Calculated properties

Compound & Case & Method & Remark & Equilibrium Ga-H bond length, charge state -1 [Å] & Harmonic Ga-H stretch wavenumber, charge state -1 [1/cm] & Anharmonic Ga–H stretch-mode frequency at charge state -1 [1/cm] & Harmonic Ga–²H stretching frequency, charge state -1 [1/cm] & Anharmonic Ga-deuterium stretching vibrational frequency in the -1 charge state [1/cm] \\
\hline
V_As–2H complex near the Al2O3/Ga-terminated GaAs(001) interface & 1.7 Å beneath interface 1 in GaAs, upper cation-terminated (001) GaAs–Al2O3 interface & DFT (r2SCAN) & one site in one model; this method missed its lab check & 1.565 & 1851 & 1772 & 1319 & 1279 \\